Computed values

When an O atom (bonded to 2 In and 1 Ga; 1.51 Å from the defect) at an O vacancy holding two H (charge +2; as one H on metal and a hydroxyl; the missing O was bonded to 2 In and 1 Zn; nearest metals In at 2.0 Å, In at 2.3 Å, Zn at 2.7 Å, Ga at 3.4 Å and Ga at 3.6 Å) in amorphous InGaZnO4 (a-InGaZnO4) is calculated with r²SCAN (remark: not checked against measurements; a learned potential made the glass; the structure isn't a minimum in HSE06; without the cell's charged background, about 0.2 eV higher per unit of positive charge; with the core hole its sign may differ), the O 1s binding energy shift without final-state effects, relative to the O average in the defect-free film is 0.02 eV and the change in the atom's initial-state O 1s binding energy on introducing the defect is 0.66 eV.